Mn2InSn (P4/mmm, #123); rev-vdW-DF2 (remark: not the ground state); average DOS within approximately ±0.2 eV of the Fermi level: 0.710 states/eV per atom; mean carrier speed at the Fermi energy: 3.456 10⁵ m/s; spin polarisation near the Fermi level: -17.03 %; max. atomic spin moment ms: 2.975 μ_B
MoP2 (Cmc21, #36), ε_[100] = -1.5%, uniaxial; r²SCAN; average DOS within approximately ±0.2 eV of the Fermi level: 0.150 states/eV per atom; E_strained − E_unstrained: 2.926 meV per atom; uniaxial stress (tension positive): -4.321 GPa
corundum-type V2O3 (R-3c), -3.6% biaxial strain in the (10-10) plane, other dimensions held; OFR2; average DOS within approximately ±0.2 eV of the Fermi level: 0.617 states/eV per atom; spin polarisation near the Fermi level: 32.48 %; max. atomic spin moment ms: 1.267 μ_B [measured: unstrained V2O3 (R-3c): ordered moment 1.2 μB (for V)]
Y4AgCd (P4/mmm), on the lattice of Y4AgIn; HSE; average DOS within approximately ±0.2 eV of the Fermi level: 1.174 states/eV per atom
TiRhP (P-62m, #189); HSE; average DOS within approximately ±0.2 eV of the Fermi level: 0.318 states/eV per atom
NiAgIn4 (P4/mmm), at 6 GPa; r²SCAN; average DOS within approximately ±0.2 eV of the Fermi level: 0.333 states/eV per atom
Ta2Nb2MoP5 (P-6m2, #187); SCAN; average DOS within approximately ±0.2 eV of the Fermi level: 0.251 states/eV per atom
ScZr2Ge6 (P6/mmm, #191); optB88-vdW; average DOS within approximately ±0.2 eV of the Fermi level: 0.563 states/eV per atom